Calculated properties

At the HSE06//r2SCAN+rVV10 level, the removal of one surface atom as SiI(g) on Si(111), H-capped at every top Si atom, with I in place of 5.2 H per nm² (in-plane supercell area: 1.15 nm2) (remark: not checked against measurements; an upper bound) shows a removal energy (at the easiest site found, with any ligands taken from the surface) of 5.89 eV.
At the r2SCAN+rVV10 level, the removal of one surface atom as ZnF2(g) on rearranged OH-bearing amorphous InGaZnO<sub>4</sub> surface at an adsorbed HF coverage of 1.7 nm⁻² (in-plane supercell area: 1.16 nm2) (remark: not checked against measurements; a rebuilt layer, which a real surface needn't reach; an upper bound; one patch of a glass that a learned potential made) shows a removal energy (at the easiest site found, with any ligands taken from the surface) of 4.20 eV.
At the r2SCAN+rVV10 level, the removal of one surface atom as SiBr4(g) on NiSi(010) (Pnma, b < a and b < c) with 10.6 Br atoms per nm² adsorbed on the clean surface (in-plane supercell area: 1.13 nm2) (remark: not checked against measurements; a rebuilt layer, which a real surface needn't reach; an upper bound; the starting surface has a lower form) shows a removal energy (at the easiest site found, with any ligands taken from the surface) of 0.75 eV.
At the RPBE//r2SCAN+rVV10 level, the removal of one surface atom as AlCl(g) on Cl-adsorbed Al(100) (θ = 9.4 Cl/nm², initially adsorbate-free surface) (in-plane supercell area: 1.27 nm2) (remark: not checked against measurements; a rebuilt layer, which a real surface needn't reach; an upper bound) shows a removal energy (at the easiest site found, with any ligands taken from the surface) of 1.71 eV.
According to RPBE//r2SCAN+rVV10, the removal of one surface atom as H2O(g) on initially pristine α-MoO<sub>3</sub>(010) with HF adsorbed at 10.8 nm⁻² (in-plane supercell area: 1.29 nm2) (remark: not checked against measurements; a rebuilt layer, which a real surface needn't reach; an upper bound; the slab may be too thin) has a removal energy (at the easiest site found, with any ligands taken from the surface) of 0.46 eV.
At the RPBE//r2SCAN+rVV10 level, the removal of one surface atom as MoCl5(g) on Cl-adsorbed Mo(100) (θ = 15.2 Cl/nm², initially adsorbate-free surface) (in-plane supercell area: 0.79 nm2) (remark: not checked against measurements; a rebuilt layer, which a real surface needn't reach; an upper bound; r2SCAN+rVV10's magnetism here may be an artefact) shows a removal energy (at the easiest site found, with any ligands taken from the surface) of -0.45 eV.
At the RPBE//r2SCAN+rVV10 level, the removal of one surface atom as PtO2(g) on O-adsorbed Pt(111) (θ = 5.0 O/nm², initially adsorbate-free surface) (in-plane supercell area: 0.80 nm2) (remark: not checked against measurements; an upper bound) shows a removal energy (at the easiest site found, with any ligands taken from the surface) of 2.41 eV.
According to r2SCAN+rVV10, the removal of one surface atom as Cu(g) on N-adsorbed Cu(100) (θ = 3.9 N/nm², initially adsorbate-free surface) (in-plane supercell area: 1.01 nm2) (remark: not checked against measurements; an upper bound) has a removal energy (at the easiest site found, with any ligands taken from the surface) of 4.91 eV.